Computed values

TaNbMnFe (F-43m) / r2SCAN + SOC / orbital moment μL of Mn for spins parallel to the c axis: -0.004 μ_B
MgMnPt2 (P4/mmm) / r2SCAN + SOC / orbital moment μL of Mn for spins parallel to the c axis: 0.028 μ_B / μ_orb of Mn (spins ∥ a): 0.015 μ_B
FeZn2Al (I-4m2) / r2SCAN + SOC / orbital moment μL of Fe for spins parallel to the c axis: 0.056 μ_B / μ_orb of Fe (spins ∥ a): 0.048 μ_B
Mn2CoRu (P4/mmm) / r2SCAN + SOC / orbital moment μL of Mn for spins parallel to the c axis: 0.019 μ_B / orbital moment μL of Co for spins parallel to the c axis: 0.047 μ_B / orbital moment μL of Ru for spins parallel to the c axis: 0.072 μ_B / μ_orb of Mn (spins ∥ a): 0.023 μ_B / μ_orb of Ru (spins ∥ a): 0.069 μ_B